First-principles data

PBE predicts that hexagonal Mo2CoNiP2 (P-62m) (biaxial ε∥ = +1%, (0001) plane) has a DOS within ~0.4 eV of EF of 0.687 states/eV per atom, an E_strained − E_unstrained of 3.141 meV atom⁻¹ and an avg. in-plane stress (+ = tension) of 4.080 GPa.
LDA predicts that ZrCo6Ge6 (P6/mmm) (-0.8% biaxial strain in the (11-20) plane) has a DOS within ~0.4 eV of EF of 0.702 states/eV per atom, an E_strained − E_unstrained of 2.263 meV atom⁻¹ and an avg. in-plane stress (+ = tension) of -3.719 GPa.
rev-vdW-DF2 gives trigonal ordered TiS1.25Se0.75 (P3m1) (15% unlike-species pairs, P3m1 ordering) a DOS within ~0.4 eV of EF of 0.413 states/eV per atom.
PBEsol predicts that klockmannite CuSe ((0001) plane strained biaxially by +3%, remaining dimensions unchanged) has a DOS within ~0.4 eV of EF of 0.390 states/eV per atom, an E_strained − E_unstrained of 21.64 meV atom⁻¹ and an avg. in-plane stress (+ = tension) of 5.603 GPa.
RPBE predicts that Li2AgBi (Pm-3m) (remark: doubtful) has a DOS within ~0.4 eV of EF of 0.332 states/eV per atom.
PBE predicts that hexagonal ZrWO2 (P-6) (at a pressure of 2 GPa) has a DOS within ~0.4 eV of EF of 0.571 states/eV per atom.
GFN1-xTB (tight binding) predicts that monoclinic W2MoReS8 (Cm) has a DOS within ~0.4 eV of EF of 0.238 states/eV per atom.
r2SCAN+D3(BJ) gives orthorhombic In4Ga2As3Sb3 (Amm2) (at a pressure of 1.5 GPa) a DOS within ~0.4 eV of EF of 0.269 states/eV per atom.
PBEsol predicts that rhombohedral MgCu2Zn3O6 (R3) has a DOS within ~0.4 eV of EF of 0.357 states/eV per atom, a near-EF spin polarization of -88.72 % and a max. atomic spin moment ms of 0.577 Bohr magnetons.
LDA predicts that orthorhombic ordered Hf0.25Ti0.75Si2 (Amm2) has a DOS within ~0.4 eV of EF of 0.280 states/eV per atom.
PBE gives Hf2ZrNbO8 (Pmm2) (+2.4% biaxial strain in the (010) plane) (remark: doubtful) a DOS within ~0.4 eV of EF of 0.255 states/eV per atom.
PBEsol gives rhombohedral Ti2TaNbCo8 (R3m) a DOS within ~0.4 eV of EF of 1.412 states/eV per atom.
SCAN predicts that Ru2PtNi2Si10 (R3m) has a DOS within ~0.4 eV of EF of 0.291 states/eV per atom.
PBEsol gives Hf2Zr3MoN6 (Cm) (-0.75% biaxial strain in the (100) plane) a DOS within ~0.4 eV of EF of 0.358 states/eV per atom.
r²SCAN gives monoclinic ordered Ta0.375Nb0.625N (Pm) (at a pressure of 4 GPa) a DOS within ~0.4 eV of EF of 0.167 states/eV per atom.
PBEsol predicts that orthorhombic Sb2Te (Cmce) (at a pressure of 6 GPa) has a DOS within ~0.4 eV of EF of 0.419 states/eV per atom.
PBE predicts that hexagonal TaW5N6 (P-6m2) has a DOS within ~0.4 eV of EF of 0.478 states/eV per atom.
rVV10 gives rhombohedral Sc2Ge3Te6 (R3m) ((0001) plane strained biaxially by +2%, remaining dimensions unchanged) a DOS within ~0.4 eV of EF of 0.267 states/eV per atom.
PBE predicts that tetragonal Hf2MoTiO8 (P-4m2) has a DOS within ~0.4 eV of EF of 0.179 states/eV per atom, a near-EF spin polarization of 43.67 % and a max. atomic spin moment ms of 1.584 Bohr magnetons.
PBE predicts that orthorhombic ordered Au2Sb0.25As0.75 (Amm2) has a DOS within ~0.4 eV of EF of 0.419 states/eV per atom.
RPBE predicts that orthorhombic Co2Si (spin polarization neglected) has a DOS within ~0.4 eV of EF of 1.026 states/eV per atom.
PBEsol gives Pb3SnNb2O9 (P4/mmm) (on the lattice of Pb3SnTi2O9) a DOS within ~0.4 eV of EF of 0.273 states/eV per atom.
rev-vdW-DF2 gives Pt2S2SeTe (C2/m) (+1% uniaxial strain along [010], other dimensions held) a DOS within ~0.4 eV of EF of 0.277 states/eV per atom, an E_strained − E_unstrained of 0.997 meV atom⁻¹ and a σ (uniaxial, tension positive) of 1.609 GPa.
PBEsol gives Cr5Se8 (P-3m1) (at 2 GPa) a DOS within ~0.4 eV of EF of 0.467 states/eV per atom, a near-EF spin polarization of 65.64 % and a max. atomic spin moment ms of 2.663 Bohr magnetons.
SCAN gives orthorhombic ScB7P8 (Pmm2) a DOS within ~0.4 eV of EF of 0.166 states/eV per atom.
PBE+D3(BJ) gives trigonal ordered Sb2Se0.75Te0.25 (P3m1) (remark: doubtful) a DOS within ~0.4 eV of EF of 0.445 states/eV per atom.
PBE predicts that orthorhombic VW3Ge4Si4 (Imm2) has a DOS within ~0.4 eV of EF of 0.289 states/eV per atom.
Experimentally, CrN (phase not stated) has an ordered moment of 2.4 μB (for Cr, 77 K). PBEsol predicts that CrN (I4/mmm) has a DOS within ~0.4 eV of EF of 0.603 states/eV per atom and a max. atomic spin moment ms of 2.164 Bohr magnetons.
r²SCAN predicts that hexagonal FeNiSn2 (P6/mmm) has a DOS within ~0.4 eV of EF of 0.517 states/eV per atom, a near-EF spin polarization of -3.67 % and a max. atomic spin moment ms of 2.434 Bohr magnetons.
SCAN gives NbW3S4Se4 (P3m1) a DOS within ~0.4 eV of EF of 0.190 states/eV per atom.
PBEsol predicts that hexagonal TaNb5C6 (P-6) (lattice fixed to that of TaNb5N6) has a DOS within ~0.4 eV of EF of 0.574 states/eV per atom.
r²SCAN predicts that trigonal ordered NiSe0.25Te0.75 (P-3m1) (50% unlike-species pairs, P-3m1 ordering) (remark: doubtful: the average over energy may be far from the value at the Fermi level itself, and can even change the other way) has a DOS within ~0.4 eV of EF of 0.644 states/eV per atom.